First-principles data

MnBr3 in P-31m | r2SCAN+rVV10 | E_f: -0.91 eV/atom
cubic Li2SrHg in Fm-3m | DFT (r2SCAN) | E_f: -0.19 eV/atom